DFT results

Task: estimate the r2SCAN+rVV10 result for the band of the bend of OH bonded to Si (one mode per cell) at the reacting site after the step O-H* + MoO2Cl2 → O-MoO2Cl* + HCl on Si(100)-2×1 saturated with one OH and one H per dimer (OH groups aligned on one side of the row) (supercell cross-section 1.2 nm²) (remark: the product may have lower forms).
Answer: harmonic frequency with H replaced by D 661 cm-1